Simulation summary

compound, system, theory, ¹³C isotropic hyperfine parameter a_iso [MHz], ¹³C anisotropic hyperfine parameter b (A∥ = a + 2b) [MHz], integrated spin magnetization in the atom's Voronoi volume [electrons]
3C-SiC, "Ga atom occupying a Si lattice site, 3C polytype, charge 0, spin 1/2, about C3v symmetry, nucleus: C with 3 Si at 1.85 to 1.87 Å and 1 Ga at 1.98 Å, 3.29 Å from the atom with the most spin, mean of 3 alike", DD-PBE0 on HSE06 geometries, 2.05, 5.25, 0.047